Computed values

We ran HSE06 on a scandium-on-silicon substitution neighboring an oxygen-on-carbon substitution in 4H-SiC (4H polytype, charge 0, spin 1/2, on the hexagonal site of C and the quasi-cubic site of Si, about C1 symmetry, nucleus: Si with 4 C at 1.83 to 1.90 Å, 3.06 Å from the atom with the most spin) (remark: the isotropic part lacks core polarization) and found that its Si-29 contact hyperfine constant is -20.7 MHz and its anisotropic HF interaction constant b for ²⁹Si (defined by A∥ = a + 2b) is -0.76 MHz.
When a substitutional selenium impurity neighboring a substitutional selenium impurity in Si (charge +1, spin 1/2, about D3d symmetry, nucleus: Si with 4 Si at 2.35 to 2.36 Å, 3.86 Å from the atom with the most spin, mean of 6 alike) is calculated with HSE06 (remark: probably depends on the cell's size; sensitive to the k-mesh; the isotropic part lacks core polarization), the Si-29 contact hyperfine constant is -14.4 MHz and the anisotropic HF interaction constant b for ²⁹Si (defined by A∥ = a + 2b) is -0.44 MHz.